aqueous-phase complex formation step [VF2(H2O)4]⁺ + F⁻ ⇄ [VF3(H2O)3] + H2O by PBE0-D3(BJ)/SMD//B3LYP-D4 with 12 explicit outer waters (remark: the same calculation in ωB97M-V/SMD missed its lab check; the method's mean absolute error on like measurements is 2.2 log units) → log stability constant (log₁₀ K) at 25 °C 0.1
the gas-phase dissociation Ir(allyl)(CO)3 → Ir(CO)3 + allyl by r2SCAN-D4//ωB97X-D3(BJ) (remark: not checked against measurements) → bond dissociation energy D_0 2.62 eV
a-Al2O3 with F coverage of 7.2 nm⁻², F atom (bonded to Al of the surface) of intact adsorbed NF3, 0.90 nm⁻² coverage by r2SCAN on r2SCAN+rVV10 geometries (remark: one small patch, and a learned potential made the glass; the surface is metastable, as it has a lower form; partly dissociated, with a bond stretched by over 18%; at best metastable, as a reacted form is lower) → ground-state QTAIM charge of F -0.51 e
homogeneous gas reaction SiH2Cl2 + SiF2 → SiHCl2SiHF2 (bond insertion) by PBE0-D3(BJ)//ωB97X-D3(BJ) → Δ_rH(298 K) -130.1 kJ/mol
amorphous SiO2 with 4.1 OH per nm², reaction iPrOH → OiPr* + H* (by O-H scission, opening one of the surface's Si-O bonds; iPrOH = isopropanol), 1.45 nm² cell, gas at 10 Pa by transition-state theory on HSE06-D3(BJ)//r2SCAN+rVV10 (remark: r2SCAN+rVV10 missed its lab check on sticking probabilities; a higher saddle may lie on the way; a lower path may exist; one patch of a glass that a learned potential made; the product can fall back, so it assumes a further step that takes 1 s; the slab has a lower form; with estimated vibrations) → log10 of the net turnover frequency in s⁻¹ at 150 °C, neglecting competing reactions -4.6, log10 of the net turnover frequency in s⁻¹ at 250 °C, neglecting competing reactions -5.3, log10 of the net turnover frequency in s⁻¹ at 350 °C, neglecting competing reactions -6.6, log10 of the net turnover frequency in s⁻¹ at 450 °C, neglecting competing reactions -7.5
vanadium on W's site beside a vacancy of S in free-standing monolayer 2H-WS2 by r2SCAN+rVV10 (remark: not checked against measurements) → formation energy when neutral (from bcc V, bcc W and α-S) 2.93 eV
wurtzite ZnO [P63mc], vacancy of O next to interstitial H, net spin 0 μB at charge +3 and 1 μB at charge +2, in a metastable form at charge +3 by hybrid DFT (HSE06) (remark: one charge is never the lowest (negative U); the pair isn't bound at some charges) → (3+/2+) thermodynamic transition level above the valence band edge 1.27 eV, (3+/2+) thermodynamic transition level below the conduction band edge 1.28 eV
H2 adsorbed on TiN(111), with a full layer of O in the places of the next N, coverage 1.08 per nm², intact by r2SCAN+rVV10 (remark: not checked against measurements; an idealized termination) → E_ad (negative values indicate attraction to the surface) -0.04 eV
otherwise clean In0.25Ga0.75N(10-10), reaction H* + H* → H2(g) (recombinative desorption) at two bonded surface atoms (Ga-H and N-H), 1.39 nm² cell by ωB97M-V//r2SCAN+rVV10 (remark: r2SCAN+rVV10 missed its lab check on barriers; one random arrangement of the alloy) → reaction barrier 2.62 eV, barrier for the back reaction of the adsorbed products 0.82 eV
GaN, Mo interstitial, spin-polarized, total moment 2 μB at charge state +4 and 3 μB at charge state +3, not the lowest-energy structure but a metastable one at charge state +4 by DD-r2SCAN (remark: such values missed their lab check) → E_rel (q = +4, from the q = +3 geometry) 0.75 eV, Huang–Rhys factor in charge state +4, starting from the geometry of charge state +3 21, ħω_eff, charge state q = +4, along the +4/+3 configuration coordinate 31 meV, E_rel (q = +3, from the q = +4 geometry) 0.90 eV, Huang–Rhys factor in charge state +3, starting from the geometry of charge state +4 25, ħω_eff, charge state q = +3, along the +4/+3 configuration coordinate 32 meV
SiO2 on Si0.75Ge0.25(001) strained to Si, Si dangling bond (backed by two Si and one Ge, a centre of the Pb family) near the interface, 0.9 Å into the Si0.75Ge0.25 from interface 1, total charge 0, reaction: Si• + NH3 → Si-NH2 + H by r2SCAN+rVV10 (remark: one path at one site in one model; the bonds that change differ from those named; the released atom ends up bonded, not free; may include a change elsewhere in the stack; the products have a lower arrangement; not checked against measurements) → energy of the final state with respect to the neutral dangling bond plus free NH3 -0.15 eV
Nb [Im-3m, no. 229], Mn_Nb at the unstable stacking fault along the 1/2[1-11] slip path on (110) by RPBE on r2SCAN geometries (remark: not checked against measurements; this method finds another magnetic state) → segregation energy at the site closest to the fault plane (negative = bound) 0.027 eV, ΔE_seg (most favorable site near the fault, negative = segregation favored) 0.005 eV